{"compound": "carbon on the hafnium site near the interface of a-HfO₂ on a-InGaZn₄O₇", "system": "at a depth of 1.2 Å in amorphous HfO₂ from interface 1, 5-fold coordinated by O", "method": "HISS", "remark": "one site in one model; a metastable level in HSE06; includes a wider rearrangement of the stack; the same calculation in HSE06 missed its lab check", "thermodynamic transition level ε(+1/0) relative to the valence band maximum of amorphous InGaZn₄O₇ [eV]": 1.46}
{"compound": "β-Ga2O3", "space_group": "C2/m", "system": "Fe on Ga's site next to interstitial H, on the Ga site with 6 O neighbours at a mean 2.00 Å, net spin 4 μB at charge +2 and 5 μB at charge +1", "method": "HISS", "remark": "the pair isn't bound at some charges; the host also self-traps holes; such values missed their lab check", "vertical photoionisation energy for hole release from charge state +2 [eV]": 1.79}
{"compound": "ordered Hf₀.₅Zr₀.₅O₂", "space_group": "Pc", "system": "Y substituting for Hf, polar orthorhombic phase, Hf and Zr in alternate (001) planes, charge +1, spin 1, about C1 symmetry, nucleus: O with 1 Hf at 2.01 Å, 1 Zr at 2.13 Å and 1 Y at 2.40 Å, 2.36 Å from the atom with the most spin", "method": "HSE06", "remark": "a lower, rearranged state exists; the defect's images may have set the spin's place", "isotropic hyperfine parameter a for ¹⁷O [MHz]": -18.5, "uniaxial hyperfine constant b of the oxygen-17 nucleus (A∥ = a + 2b) [MHz]": -24.9, "eQV_zz/h at the ¹⁷O nucleus [MHz]": -4.97, "η": 0.51, "N↑ − N↓ in the atom's Voronoi cell [electrons]": 0.308, "site-projected net spin of s character (PAW sphere) [electrons]": 0.007}
{"compound": "bare Cu(111)", "system": "surface Cu atom (bonded to H and 9 Cu, and to O of the adsorbate; 0.2 Å above the adsorbate-free surface's top heavy atom) beside the adsorbed product of the step OH* → O* + H* (earlier: OH is adsorbed alone), coverage 1.14 per nm²", "method": "r2SCAN on r2SCAN+rVV10 geometries", "remark": "the product may have lower forms", "initial-state Bader charge of Cu (no core hole) [e]": 0.35, "q_Bader(Cu) with the core hole (hole charge included) [e]": 0.83}
{"compound": "wet-etch cleavage of the Hf–O bond of Hf(OH)₃–OZr(OH)₃ (doped/mixed HfO₂ cluster model) by HF₂⁻(aq)", "system": "explicit solvation by 3 further H2O, 1 mol dm⁻³ etchant, mechanism in which the metal first coordinates the new ligand", "method": "r2SCAN-D4/SMD//B3LYP-D4", "remark": "this method missed its lab check; the change with temperature is unreliable; the metal has fewer neighbors than in many solids, so may react far more easily than its film; the metal may hold too few waters; ωB97M-V's barriers on metals are below measured ones; forms with a further bridge, which can be much lower, were left out", "common logarithm of the transition-state theory (TST) rate per bond per second in 1 molar etchant at 80 °C": 5.5}
{"compound": "hexagonal molybdenum monocarbide", "space_group": "P6̄m2", "system": "Si diffusing interstitially", "method": "r2SCAN", "Q_Bader(Si), lowest-energy state [e]": 1.85, "local magnetic moment on Si in the most stable configuration [Bohr magnetons]": 0, "relaxation volume in the lowest-energy state [Å^3]": 13.5, "shortest Si-C distance in the lowest-energy state [angstrom]": 1.81, "shortest Si-Mo distance in the lowest-energy state [angstrom]": 2.32}
{"compound": "cubic Y2O3", "space_group": "Ia-3", "system": "Si on Y's site next to a vacancy of O, charge +2, spin 1/2, on the Y site with 6 O at a mean 2.28 Å, about C1 symmetry, nucleus: Y with 5 O at 2.20 to 2.51 Å, 4.01 Å from the atom with the most spin", "method": "r2SCAN on HSE06 geometries", "remark": "hardly checked against measurements for such a metal; the orbital term is left out, and may be large; the isotropic part lacks core polarization", "isotropic HFCC of ⁸⁹Y [MHz]": -67.6, "anisotropic ⁸⁹Y hyperfine parameter b (A∥ = a + 2b) [MHz]": -6.16}
{"compound": "gaseous SiMe2(NMe2)2", "system": "name: bis(dimethylamino)dimethylsilane", "method": "G0W0@ωB97X-D3(BJ)//ωB97X-D3(BJ)", "ionization energy of occupied level 7, counted from the highest, degenerate levels grouped [eV]": 14.0, "ionization energy of occupied level 8, counted from the highest, degenerate levels grouped [eV]": 14.5, "ionization energy of occupied level 9, counted from the highest, degenerate levels grouped [eV]": 15.0, "ionization energy of occupied level 10, counted from the highest, degenerate levels grouped [eV]": 15.4, "ionization energy of occupied level 11, counted from the highest, degenerate levels grouped [eV]": 16.0, "ionization energy of occupied level 12, counted from the highest, degenerate levels grouped [eV]": 16.9}
{"compound": "atomically adsorbed hydrogen on Cl-covered NbSi₂(101̄2) (Si-terminated, initial Cl coverage 9.1 per nm²)", "system": "lateral cell area: 1.53 nm²", "method": "rev-vdW-DF2", "remark": "the surface itself rearranges; the layer rearranges into a lower form than its reference; the layer has a lower arrangement that the search missed; the search may have missed a lower arrangement of the layer; may include a further rebuilding of the surface", "Bader charge on the adsorbate (net) [e]": -0.45, "adsorption-induced work function change [eV]": -0.05, "harmonic ν_max of the adsorbate [cm^-1]": 1502}
{"compound": "gas-phase dissociative electron attachment e⁻ + LaCl2(OSiMe3) → LaCl2⁻ + OSiMe3", "method": "CCSD(T)//ωB97X-D3(BJ)", "remark": "not checked against measurements", "reaction threshold energy from thermochemistry at 0 K [eV]": 4.42}
{"compound": "amorphous In-Ga-Zn oxide (In:Ga:Zn = 1:4:1)", "system": "Ga atom (bonded to 5 O and 1 H; to 6 O without the defect; 1.93 Å from the defect) at an O vacancy holding one H (charge -1; as H on metal; the missing O was bonded to 1 In and 3 Ga; nearest metals Ga at 1.8 Å, Ga at 2.0 Å, In at 2.5 Å, Ga at 2.5 Å and Ga at 3.1 Å)", "method": "r2SCAN", "remark": "such values missed their lab check; a learned potential made the glass; metals trap two of the electrons, and in HSE06 such forms are almost never as stable as charge +1", "⁷¹Ga quadrupole coupling C_Q (eQV_zz/h) [MHz]": -9.3, "quadrupole asymmetry parameter η": 0.63}
{"compound": "an extra Ga atom in amorphous Ta39Al14N47", "system": "relaxed from the largest voids, mean over sites", "method": "RPBE on r2SCAN geometries", "remark": "not checked against measurements; a learned potential made the glass", "formation energy in the Ga-rich limit (bulk Ga reference) [eV]": 1.76}
{"compound": "tetragonal titanium trialuminide", "space_group": "I4/mmm", "system": "Cr substituting for Al, lowest-energy inequivalent site", "method": "PBEsol on r2SCAN geometries", "Cr magnetic moment [Bohr magnetons]": 2.22}
{"compound": "step in which adsorbed cyclo[CH₂CH₂CH₂CHCH] gives up H to the Al/Cu-terminated η2-CuAl(001) surface (axes b < c < a), leaving cyclo[CH₂CH₂CHCHCH]*", "method": "harmonic transition-state theory on RPBE//rev-vdW-DF2", "log₁₀ of the forward rate constant k_f (s⁻¹) at 200 °C": 2.1, "log₁₀ of the forward rate constant k_f (s⁻¹) at 300 °C": 4.0, "log₁₀ of the forward rate constant k_f (s⁻¹) at 400 °C": 5.4, "log10 k_b (s⁻¹ per site, unit coverages) at 300 °C": 7.0, "log10 of the reactive sticking coefficient at 300 °C": -10.7}
{"compound": "bare 4H-SiC(11-20)", "system": "Cl atom (in BCl2; bonded to B) of reacted BCl3 (split into BCl2 (on C and Si) and Cl (on Si)), coverage 0.93 per nm²", "method": "PBEsol ΔSCF on r2SCAN+rVV10 geometries", "remark": "not checked against measurements; other products may be lower; less sure, as electrons probably drifted into a level that the hole pulls down", "Cl 2p3/2 binding energy minus that of Cl bonded to B in gaseous BCl₃ [eV]": -1.28}
{"compound": "gallium zinc oxide (amorphous, 1 Ga per 2 Zn)", "system": "Zn atom (bonded to 5 O; to 4 O without the defect; 2.75 Å from the defect) at interstitial H (charge +1; as a hydroxyl; nearest metals Zn at 2.4 Å, Zn at 2.5 Å, Ga at 2.6 Å, Zn at 2.7 Å and Ga at 3.4 Å)", "method": "LAK on r2SCAN geometries", "remark": "such values missed their lab check; a learned potential made the glass; includes a lasting rearrangement of the glass", "C_Q(⁶⁷Zn) [MHz]": -7.0}
{"compound": "Q³ α-cristobalite SiO₂(101) surface (4.9 SiOH nm⁻²)", "system": "band of the rock of CH2 bonded to two C (mixed with the skeletal bend at Ir bonded to four C and two O; Ir-C stretch of CH bonded to two C and Ir; the 5th highest in wavenumber of 5 such; one mode per cell) at the reacting site after the step O-H* + Ir(EtCp)(cod) → O-Ir(cod)* + EtCpH (cod = 1,5-cyclooctadiene), A_cell = 1.6 nm²", "method": "rev-vdW-DF2", "remark": "such values missed their lab check in r2SCAN+rVV10; the product may have lower forms; less sure, as it couples to atoms that were held", "harmonic vibrational frequency [cm^-1]": 407}
{"compound": "one nickel atom incorporated substitutionally on the silicon sublattice of TiSi₂ (C54 phase) 2.8 Å below the Si/Ti-terminated (131) surface", "system": "lattice constants ordered a < b < c", "method": "BEEF-vdW on rescaled rev-vdW-DF2 geometries", "remark": "the same calculation in rev-vdW-DF2 missed its lab check on pure metals", "ΔE_subst with ferromagnetic Ni(s) as source and Si(s) as sink [eV]": 0.68, "ΔE_seg (this site minus the equivalent site at 4.6 Å depth) [eV]": -0.44}
{"compound": "α-tin monoxide", "space_group": "P4/nmm", "system": "complex formed by a H interstitial and a Sn vacancy, charge -1, C1 but nearly Cs symmetry, local vibrational mode: the 2nd highest of 3, a bend or wag of H across its bond to O", "method": "r2SCAN", "harmonic frequency [cm^-1]": 770, "harmonic wavenumber with deuterium substituted for the hydrogen atom of the defect [cm^-1]": 580, "harmonic wavenumber after ¹⁶O → ¹⁸O isotopic substitution of one oxygen atom 0.97 Å from the defect's hydrogen [cm^-1]": 766}
{"compound": "indium zinc oxide (amorphous, 2 In per 1 Zn)", "system": "O atom (bonded to 4 In; 2.86 Å from the defect) at an O vacancy holding one H (charge +1; as H on metal; the missing O was bonded to 3 In and 1 Zn; nearest metals In at 2.3 Å, In at 2.4 Å, In at 2.4 Å, Zn at 2.7 Å and In at 2.9 Å)", "method": "r2SCAN", "remark": "such values missed their lab check; a learned potential made the glass; the structure isn't a minimum in HSE06; includes a lasting rearrangement of the glass; the sign means little, as η is near 1", "C_Q(¹⁷O) [MHz]": 1.49, "quadrupole asymmetry parameter η": 0.97}
{"compound": "hydroxylated wurtzite ZnO(101̄0) (OH_t 3.0 nm⁻², OH_br 3.0 nm⁻², H₂O 3.0 nm⁻²)", "system": "Cl atom (in ClMoO2; bonded to Mo) of reacted MoO2Cl2 (split into ClHMoO3 (with OH from the slab, with no bond to the surface) and Cl (on Zn)), θ = 0.75 nm⁻²", "method": "r2SCAN ΔSCF on r2SCAN+rVV10 geometries", "remark": "its lab check passed, but had no case like this; other products may be lower", "Cl 2p3/2 BE (vs. E_vac of the adsorbate-free surface, one-point calibration to experiment) [eV]": 204.48}
{"compound": "indium zinc oxide (amorphous, 5 In per 1 Zn)", "system": "In atom (neighbours O at 2.07, 2.17, 2.19 and 2.20 Å; H at 1.87 Å; nearest metal In at 3.04 Å; 1.87 Å from the defect) at interstitial H (charge -1; as H on metal; nearest metals In at 1.9 Å, In at 2.0 Å, Zn at 2.7 Å, In at 3.2 Å and In at 3.4 Å)", "method": "r2SCAN", "remark": "such values missed their lab check, which had only other elements; a learned potential made the glass; usually not the lowest form at this charge", "quadrupole coupling constant C_Q of ¹¹⁵In [MHz]": 251, "quadrupole asymmetry parameter η": 0.67}
{"compound": "monoclinic HfO₂(010) sandwiched between Pt(111) electrodes", "system": "Pt atom (bonded to 1 F at 2.24 Å and 9 Pt at 2.65 to 3.02 Å; bonded to the added F; 0.3 Å into the electrode from the electrode's outer plane) at interstitial F (1.9 Å into the monoclinic HfO2(010) from the electrode's outer plane) in a stack", "method": "PBEsol ΔSCF on r2SCAN geometries", "remark": "atoms' shifts narrowly missed their lab check; one small model of the interface", "ΔE_B(Pt 4f) relative to the electrode-interior average without the defect [eV]": -0.10, "Pt 4f ΔBE (initial-state part, ref. mean BE inside the electrode without the defect) [eV]": -0.14, "Pt 4f BE shift due to core-hole screening, relative to the mean line inside the electrode with the defect absent [eV]": 0.04}
{"compound": "Al(CH3)2Cl adsorbed on Al-terminated θ-CuAl2(001) precovered with 3.8 (Cp) per nm²", "system": "1.83 nm² cell", "method": "rev-vdW-DF2", "remark": "the surface itself rearranges; an adsorbed state may be short-lived; the search may have missed a lower arrangement of the layer", "Bader charge on the adsorbate (net) [e]": -0.03, "adsorption-induced work function change [eV]": 0.39, "harmonic ν_max of the adsorbate [cm^-1]": 2996}
{"compound": "amorphous In-Ga-Zn-O (In:Ga:Zn = 2:1:1)", "system": "O atom (neighbours Ga at 1.89 Å (which has 3 O), Zn at 1.98 Å (4 O), In at 2.09 Å (5 O); 2.6 Å from the defect) at an O vacancy (charge 0; the missing O was bonded to 2 In and 1 Ga; nearest metals Ga at 1.6 Å, In at 1.7 Å, In at 2.2 Å, Zn at 3.8 Å and In at 3.9 Å)", "method": "r2SCAN with a full core hole", "remark": "such values missed their lab check; a learned potential made the glass", "O K-edge XANES onset shift (same atom, with defect minus without) [eV]": -0.98, "shift in the center of gravity of the O K-edge absorption relative to the same atom without the defect [eV]": -0.07}
{"compound": "bare amorphous InGaZnO₄", "system": "band of the umbrella of CH3 bonded to Ga (mixed with the umbrella of CH3 bonded to two Zn; one mode per cell) at the reacting site after the step AlMe2* → AlMe* + Me* (earlier: AlMe3 monomer dissociates at its bond to Me), A_cell = 1.2 nm²", "method": "r2SCAN+rVV10", "remark": "not checked against measurements; one small patch, and a learned potential made the glass; the product may have lower forms", "IR intensity per cell with the field normal to the surface [km/mol]": 5.5}
{"compound": "HfO₂(1̄11) (monoclinic, hydroxylated, 2.3 terminal OH + 2.3 bridging OH + 2.3 H₂O per nm²)", "system": "surface O atom (bonded to 2 H and Hf; donating an H bond to O; 0.2 Å below the adsorbate-free surface's top heavy atom) beside intact adsorbed RuO4, θ = 0.76 nm⁻²", "method": "HSE06 ΔSCF on r2SCAN+rVV10 geometries", "remark": "its lab check passed, but had no case like this; a bond of the surface opens", "O 1s BE (vs. E_vac of the adsorbate-free surface, one-point calibration to experiment) [eV]": 538.35, "XPS chemical shift of O 1s from the substrate component [eV]": 3.63}
{"compound": "H interstitial in amorphous In-Y-O (In:Y = 5:1)", "system": "E_F − E_CBM = 0, Δμ = 0 with respect to ½H₂", "method": "HSE06 (relaxed in HSE06)", "remark": "a learned potential made the glass; not checked against measurements; some of its traps are shallow in r2SCAN, and may ionise in a larger cell", "standard deviation of the defect formation energy across sites (q = -1) [eV]": 0.32}
{"compound": "gallium zinc oxide (amorphous, 2 Ga per 1 Zn)", "system": "Zn atom (neighbours O at 1.93, 1.97 and 2.05 Å; H at 1.63 Å; nearest metal Ga at 2.71 Å; 1.63 Å from the defect) at interstitial H (charge -1; as H on metal; nearest metals Zn at 1.6 Å, Ga at 1.9 Å, Ga at 2.9 Å, Ga at 2.9 Å and Ga at 3.0 Å)", "method": "LAK ΔSCF on r2SCAN geometries", "remark": "not checked against measurements; a learned potential made the glass; usually not the lowest form at this charge; without the cell's charged background, about 0.2 eV higher per unit of positive charge", "Zn 2p binding energy relative to the average for zinc in the defect-free film [eV]": -0.32}
{"compound": "Ru", "space_group": "P63/mmc", "system": "Mo-N pair (Mo on Ru's site and interstitial N), 96-site supercell", "method": "r2SCAN", "Mo–N separation in the most stable configuration found [angstrom]": 2.02}
{"compound": "cubic niobium carbide", "space_group": "Fm3̄m", "system": "Cd diffusing interstitially", "method": "PBEsol on r2SCAN geometries", "remark": "not checked against measurements; the ideal crystal is unstable in this method", "migration barrier in all three dimensions [eV]": 3.89, "formation energy of the highest transition state for Cd migration, referenced to bulk Cd [eV]": 13.69, "energy of the true interstitial relative to the lowest-energy configuration, in which it occupies a host site [eV]": 2.15, "interstitial migration energy E_m along a path that never takes a substitutional site [eV]": 1.74}
{"compound": "4H-SiC:Tl (P63mc, 1.56% of C sites, [Tl] = 7.6×10²⁰ cm⁻³)", "system": "neutral dopants periodically arranged on hexagonal sites (4 Si neighbors, symmetry 3m), undoped lattice constants from r2SCAN, SOC omitted", "method": "LAK on r2SCAN geometries", "remark": "not checked against measurements; another form is close in energy, and other methods may prefer it", "calculated mean position of the majority-spin Tl p level in the band gap with respect to the valence band top [eV]": 1.42, "calculated majority-spin Tl p in-gap band minimum relative to the VBM [eV]": 1.21, "calculated majority-spin Tl p gap-level top, E − E_VBM [eV]": 1.70, "occupancy of the majority-spin Tl p level in the band gap [%]": 100, "on-site Tl contribution to the majority-channel Tl p state in the forbidden gap [%]": 31}